Computed values

crystal	symmetry	theory	remark	alloy formation energy referenced to the I4/mmm phases of indium and aluminum [meV/atom]
AlIn3	I4/mmm	r²SCAN	doubtful: the cell and its end members may not have kept one structure	137.6
InAl	#123	GGA-PBEsol	doubtful: the cell and its end members may not have kept one structure	168.0